[r2SCAN+SOC] Mg₂PtPd₃ intermetallic (space group No. 65), (010)-oriented surface, 12.1-Å-thick slab (remark: doubtful): D(E) averaged from about 0.2 eV below to about 0.2 eV above E_F = 0.529 states/eV per atom
[PBEsol] Ru₃Ga₂Al intermetallic (space group No. 65), (100)-oriented surface, 4.2-Å-thick slab: D(E) averaged from about 0.2 eV below to about 0.2 eV above E_F = 1.536 states/eV per atom
[WC] SrTl, (110) film, about 8 Å thick: D(E) averaged from about 0.2 eV below to about 0.2 eV above E_F = 0.868 states/eV per atom
[PBEsol] Y₂PtAl intermetallic (space group No. 123): D(E) averaged from about 0.2 eV below to about 0.2 eV above E_F = 0.391 states/eV per atom, average electron speed at the Fermi level = 4.897 10⁵ m/s, G_H = 39.20 GPa, isotropic Young's modulus in the Voigt–Reuss–Hill (VRH) scheme = 102.3 GPa, elastic constant C11 = 136.7 GPa, elastic constant C12 = 78.60 GPa
[r²SCAN] Ir4Co (space group R-3m), (10-11) surface, 9.3 Å film: D(E) averaged from about 0.2 eV below to about 0.2 eV above E_F = 1.131 states/eV per atom, degree of spin polarisation around E_F = -7.87 %, largest on-site spin moment = 2.099 μ_B
[r²SCAN] Mg₂Ga₂Al₃ intermetallic (space group No. 12), (100)-oriented surface, 9.5-Å-thick slab: D(E) averaged from about 0.2 eV below to about 0.2 eV above E_F = 0.235 states/eV per atom
[WC] TaPt intermetallic (space group No. 123): D(E) averaged from about 0.2 eV below to about 0.2 eV above E_F = 0.555 states/eV per atom, average electron speed at the Fermi level = 6.449 10⁵ m/s
[r2SCAN+D3(BJ)] Pd₃Au₈ intermetallic (space group No. 12), (100)-oriented surface, 8.6-Å-thick slab: D(E) averaged from about 0.2 eV below to about 0.2 eV above E_F = 0.293 states/eV per atom
[EV93] hafnium lead carbide (112̄0) surface (space group No. 194), 8.3-Å-thick slab: D(E) averaged from about 0.2 eV below to about 0.2 eV above E_F = 0.468 states/eV per atom
[HISS] La₂Ni intermetallic (space group No. 12), (110)-oriented surface, 14.0-Å-thick slab: D(E) averaged from about 0.2 eV below to about 0.2 eV above E_F = 0.899 states/eV per atom
[HSE06] Pt4CuGa (space group C2/m), (100) surface, 11.0 Å film: D(E) averaged from about 0.2 eV below to about 0.2 eV above E_F = 0.405 states/eV per atom
[PBEsol] Co8Al (space group I4/mmm), (110) surface, 10.5 Å film: D(E) averaged from about 0.2 eV below to about 0.2 eV above E_F = 1.220 states/eV per atom, degree of spin polarisation around E_F = -67.82 %, largest on-site spin moment = 1.741 μ_B
[r²SCAN] La₆Co₂Pd intermetallic (space group No. 162), (112̄0)-oriented surface, 13.9-Å-thick slab: D(E) averaged from about 0.2 eV below to about 0.2 eV above E_F = 1.028 states/eV per atom
[HSE06] Pt₄CuSn intermetallic (space group No. 12), (100)-oriented surface, 6.6-Å-thick slab: D(E) averaged from about 0.2 eV below to about 0.2 eV above E_F = 0.418 states/eV per atom
[PBEsol] TiNbMnRu intermetallic (space group No. 99), (110)-oriented surface, 19.3-Å-thick slab: D(E) averaged from about 0.2 eV below to about 0.2 eV above E_F = 0.527 states/eV per atom
[HSE06] ThIr₂Ge₂ (thorium iridium germanide) (space group No. 129) (remark: doubtful): D(E) averaged from about 0.2 eV below to about 0.2 eV above E_F = 0.387 states/eV per atom